LiBaAlBi2 in I-4m2; PBEsol; formation enthalpy -0.57 eV/atom
Zr$_8$Pd in I4/mmm, #139; MACE-MPA-0 (machine-learned potential); formation enthalpy -0.10 eV/atom
CsAgBr$_2$ in P4/nmm, #129; r²SCAN+D3(BJ)-ATM; formation enthalpy -1.40 eV/atom
Sc4NbTe4 in C2/m; r²SCAN; formation enthalpy -0.99 eV/atom
MoNi$_6$Al in P4/mmm, #123; r²SCAN+rVV10; formation enthalpy -0.22 eV/atom
MgBe$_3$P$_2$N$_6$ in P1, #1; r²SCAN; formation enthalpy -1.18 eV/atom
NaRhF6 in R-3; PBEsol; formation enthalpy -1.78 eV/atom
Bi$_2$LuO$_4$F in C2/m, #12; r²SCAN+D3(BJ)-ATM; formation enthalpy -2.31 eV/atom
Ga$_2$Sb$_4$N$_3$As$_3$ in Pmm2, #25; revTPSS (remark: doubtful: it includes the strain energy of another functional's geometry); formation enthalpy 0.39 eV/atom
Ti$_5$Nb in P-62m, #189; optB88-vdW (remark: doubtful: it includes the strain energy of another functional's geometry); formation enthalpy 0.05 eV/atom
TaMo3 in P4/mmm; rSCAN (remark: doubtful: it includes the strain energy of another functional's geometry); formation enthalpy -0.13 eV/atom
Zr$_2$Ta$_3$Ir in R-3m, #166; MACE-MPA-0 (machine-learned potential); formation enthalpy -0.29 eV/atom
KNa2Au3P2 in R-3m; HSE06; formation enthalpy -0.47 eV/atom
V4Fe3W in Im-3m; RPA@PBEsol (remark: doubtful: it includes the strain energy of another functional's geometry); formation enthalpy -0.03 eV/atom
Cd$_5$SnS$_4$Se$_2$ in P-3m1, #164; SCAN+rVV10 (remark: doubtful: it includes the strain energy of another functional's geometry); formation enthalpy -0.62 eV/atom
K$_2$InLiTeSe in I2$_1$2$_1$2$_1$, #24; HSE06; formation enthalpy -0.86 eV/atom
PdCuZn$_2$ in Fm-3m, #225; SevenNet-0 (machine-learned potential); formation enthalpy -0.32 eV/atom
LaYV$_2$O$_8$ in I-4m2, #119; r²SCAN; formation enthalpy -3.32 eV/atom
AuK₄RbSb₂ in R3̄m, rhombohedral; WC (remark: doubtful: it includes the strain energy of another functional's geometry); formation enthalpy -0.46 eV/atom
Mo$_4$GaC$_2$As in P-6m2, #187; LAK (remark: doubtful: it includes the strain energy of another functional's geometry); formation enthalpy -0.05 eV/atom
RbSrMg4 in F-43m; HSE06 (remark: doubtful: it includes the strain energy of another functional's geometry); formation enthalpy 0.09 eV/atom
Na$_3$Ca$_3$AsSb$_2$ in P-62m, #189; PBEsol; formation enthalpy -0.80 eV/atom
NaO$_4$Cl in I-42m, #121; MACE-MPA-0 (machine-learned potential); formation enthalpy -0.75 eV/atom [lab value: NaO4Cl (Cmcm): formation enthalpy = -383 kJ/mol (298 K)]
Sc$_4$Te$_3$SeS$_3$ in C2, #5; HSE06 (remark: doubtful: it includes the strain energy of another functional's geometry); formation enthalpy -1.65 eV/atom
Cu3AuN in Pm-3m; r²SCAN+SOC; formation enthalpy 0.15 eV/atom
Sr3CaZn2 in P4/mmm; WC; formation enthalpy -0.08 eV/atom
Ti$_3$ZnGa$_3$Ge$_2$ in P-62m, #189; HSE06 (remark: doubtful: it includes the strain energy of another functional's geometry); formation enthalpy -0.25 eV/atom
LuTaS4 in P2/c; MACE-MPA-0 (machine-learned potential); formation enthalpy -1.28 eV/atom
MgZn$_2$S$_3$ in P3m1, #156; r²SCAN+rVV10 (remark: doubtful: it includes the strain energy of another functional's geometry); formation enthalpy -1.22 eV/atom
In$_3$AlAs$_2$Sb$_2$ in Pmm2, #25; PBEsol; formation enthalpy -0.14 eV/atom
YCu$_3$P$_2$ in P-3m1, #164; HSE06; formation enthalpy -0.70 eV/atom
HfW$_2$Si$_2$C$_5$ in R3m, #160; r²SCAN+SOC; formation enthalpy 0.17 eV/atom